HSE06 gives a Na interstitial defect (Na_{i}) in quartz (silica) (space group P3221) (charge 0, spin 1/2, about C1 symmetry, nucleus: O with 2 Si at 1.60 to 1.76 Å and 1 Na at 2.42 Å, 1.76 Å from the atom with the most spin) (remark: this charge is never the stable one) a principal component of A(¹⁷O) with the smallest absolute value of -107 MHz, an oxygen-17 hyperfine interaction tensor eigenvalue with the middle absolute value of -109 MHz, a largest-magnitude principal value of the ¹⁷O hyperfine tensor of -164 MHz and a core-polarisation term of the isotropic ¹⁷O HFCC of 12.9 MHz.
HSE06 predicts that a Ta-for-Hf substitution (TaHf) in baddeleyite-type hafnium oxide (charge 0, spin 1/2, about C1 symmetry, nucleus: O with 1 Ta at 2.15 Å and 3 Hf at 2.15 to 2.24 Å, 2.15 Å from the atom with the most spin) has a principal component of A(¹⁷O) with the smallest absolute value of 4.05 MHz, an oxygen-17 hyperfine interaction tensor eigenvalue with the middle absolute value of 5.62 MHz, a largest-magnitude principal value of the ¹⁷O hyperfine tensor of -6.65 MHz and a core-polarisation term of the isotropic ¹⁷O HFCC of 1.52 MHz.